Calculated properties

1. CsSrH2F in P4/mmm, +1% biaxial strain in the (001) plane: CHGNet 0.3.0 (machine-learned potential) energy relative to the unstrained structure 0.787 meV/atom, average in-plane stress (tensile positive) 0.506 GPa
2. hexagonal CoTiGe in P-62m, #189, (0001) plane strained biaxially by +3.6%, remaining dimensions unchanged: DFT (r2SCAN) (remark: doubtful: the cells may be in different spin or electronic states, so their differences needn't come from the stated change) magnetic moment 0.45 μB per atom
3. tetragonal NiTiSb in P4/nmm, #129: SevenNet-l3i5 (machine-learned potential) incompressibility 123 GPa
4. rhombohedral GaAg2Ba in R-3m, #166: SevenNet-l3i5 (machine-learned potential) shear modulus (VRH average) 12.97 GPa, Young's modulus (Voigt–Reuss–Hill average) 35.59 GPa, stiffness matrix element C11 74.91 GPa, stiffness matrix element C12 43.57 GPa, stiffness matrix element C13 30.24 GPa, stiffness matrix element C33 64.48 GPa
5. hexagonal Ga3Ba2Si in P6/mmm, #191, -2% (11-20) biaxial strain: HISS theoretical band gap 0.00 eV
6. rhombohedral NaICl6 in R-3, #148: hybrid DFT (HSE06) stiffness matrix element C33 18.99 GPa, stiffness matrix element C44 5.33 GPa, polycrystalline Poisson's ratio ν (Hill average) 0.273, polycrystalline P-wave velocity 2.392 km/s, transverse sound velocity v_t of the polycrystalline aggregate 1.337 km/s, elastic Debye temperature θ_D 143.2 K
7. orthorhombic InAgSr in Imm2, #44, -1.5% (001) biaxial strain: DFT (PBEsol) average volume per atom 26.1 A^3/atom
8. orthorhombic ZnPtTi in Cmcm, #63: r2SCAN+D3(BJ)+SOC enthalpy of formation -0.79 eV per atom
9. cubic GaAuNi2 in Fm-3m, #225: BEEF-vdW average volume per atom 13.7 A^3/atom
10. monoclinic Al4N3P in Cm, #8: hybrid DFT (HSE06) enthalpy of formation -1.01 eV per atom
11. L12 Pd3Cr in Pm-3m, #221, applied [110]–[001] shear of +6.75%: hybrid DFT (HSE06) (remark: not the ground state) average DOS within approximately ±0.2 eV of the Fermi level 0.613 states/eV per atom, spin polarization around the Fermi energy 44.79 %, largest local magnetic moment (spin contribution) 3.668 Bohr magnetons, energy relative to the unstrained structure -7.746 meV/atom, τ 5.351 GPa
12. trigonal Pb6SSe4Te in P3m1, #156: DFT (PBEsol) enthalpy of formation -0.51 eV per atom